First-principles data

HSE06 on r2SCAN+rVV10 geometries gives antipolar orthorhombic (Pbca) Hf0.5Zr0.5O2 with S on 6.25% of the anion sites (stress-free, one quasi-random Hf16Zr16O60S4 cell) (remark: not checked against measurements) an energy relative to the polar Pca21 phase of -12.7 meV per formula unit. r2SCAN meta-GGA gives antipolar orthorhombic (Pbca) ZrO2 with La on 12.5% of the cation sites and W on 6.25% of the cation sites (stress-free, one quasi-random Zr26La4W2O64 cell) (remark: not checked against measurements) an energy relative to the polar Pca21 phase of 5.9 meV per formula unit.